First-principles data

Within DFT (PBEsol), Ge6STe5 (P1) is found to have a theoretical widest gap near the Fermi level of 0.436 eV and a theoretical gap between filled and empty levels of 0.436 eV.
GeSi2N4 (Pm, no. 6) was studied in hybrid DFT (HSE06), where its theoretical widest gap near the Fermi level equals 5.105 eV and its theoretical gap between filled and empty levels equals 5.105 eV.
The point defect In_Si (site 3 of 5) in ordered Si0.5Ge0.5 (Cm, no. 8) (1 out of 15) was studied in DFT (PBE), where its theoretical widest gap near the Fermi level equals 0.438 eV and its theoretical gap between filled and empty levels equals 0.000 eV. Experiment gives Si0.5Ge0.5 (alloy, amorphous) an optical gap of 1.43 eV (film, hydrogenated a-Si,Ge:H, about 50 at.% Ge, magnetron sputtered, Tauc plot).
In substituting for Si in Ge3Si3N8 (P-6) (1 in 6) was studied in HSE06+D3(BJ), where its theoretical widest gap near the Fermi level equals 3.518 eV, its theoretical gap between filled and empty levels equals 0.000 eV and its largest spin moment on one atom equals 0.198 μB.
A neutral Si interstitial in ZnSiN2 (P3m1) (36-atom cell) was studied in HSE06@PBE, where its theoretical widest gap near the Fermi level equals 1.747 eV and its theoretical gap between filled and empty levels equals 1.747 eV.
Within DFT (LDA), the point defect Sb_Se (site 1 of 2) in ordered MoS0.5SeTe0.5 (P3m1, no. 156) (1 out of 8) is found to have a theoretical widest gap near the Fermi level of 0.233 eV and a theoretical gap between filled and empty levels of 0.000 eV.
Within hybrid DFT (HSE06), the point defect V_O^0 (3-fold site) in BiSbO4 (Cmmm, no. 65) (supercell size: 24 atoms) is found to have a theoretical widest gap near the Fermi level of 2.158 eV and a theoretical gap between filled and empty levels of 2.158 eV.
Within optB88-vdW, the point defect P_Se (site 1 of 2) in ordered WS0.5SeTe0.5 (P3m1, no. 156) (1 out of 8) is found to have a theoretical widest gap near the Fermi level of 0.247 eV and a theoretical gap between filled and empty levels of 0.000 eV.